DFT results

Crystal & Method & Shortest adsorbate-to-substrate C–Mo bond distance [Å] & Shortest adsorbate-to-substrate H–Mo bond distance [Å] & Largest C-C bond length inside the adsorbate [Å] & C-H bond length of the adsorbed species [Å] \\
\hline
cyclo[CH2CH2CHCHCH](ads) on Mo(111) & rev-vdW-DF2 & 2.22 & 2.03 & 1.54 & 1.18 \\